HgZnSn2Sb4 (space group I-4), temperature: 300; Boltzmann equation in PET-MAD, on a structure that the potential relaxed and DFT didn't; MLIP-predicted mean relative line width of the phonon modes at 300 K from the Peierls-Boltzmann equation: 1.43 %; κC/(κP + κC) at 300 K (phonon BTE, ML potential): 1.78 %; MLIP-BTE ratio of four-phonon to total scattering for heat-conducting modes at T = 300 K: 15.5 %; phonon MFP at 50% of cumulative κL at 300 K from the Boltzmann transport equation with an MLIP: 136.3 nm
Ti4Mn4N (space group R-3m), temperature: 300; Boltzmann equation in PET-OMat, on a structure that the potential relaxed and DFT didn't; MLIP-predicted mean relative line width of the phonon modes at 300 K from the Peierls-Boltzmann equation: 0.23 %; κC/(κP + κC) at 300 K (phonon BTE, ML potential): 1.68 %; MLIP-BTE ratio of four-phonon to total scattering for heat-conducting modes at T = 300 K: 4.9 %; phonon MFP at 50% of cumulative κL at 300 K from the Boltzmann transport equation with an MLIP: 71.6 nm